First-principles data

According to DFT-LDA, UZr₂C₃ in Immm has a μ_s (repulsion due to spin fluctuations) of 0.19.
At the DFT-LDA level, Li₅InB₄ in P2/m shows a μ_s (repulsion due to spin fluctuations) of 0.11.